DFT results

DFT-r2SCAN predicts that Ga3AlN4 (P-43m) has a rigidity modulus of 117 GPa and a Young's modulus E of 293 GPa.
DFT-r2SCAN predicts that monoclinic WPt3 (Cm) has a rigidity modulus of 127 GPa and a Young's modulus E of 334 GPa.